Computed values

| compound | symmetry | case | method | density of states within about 0.2 eV of the Fermi level [states/eV per atom] |
|---|---|---|---|---|
| hexagonal Mg2ScZn6 | P6/mmm | in the unit cell of Mg2TiZn6 | r²SCAN | 0.430 |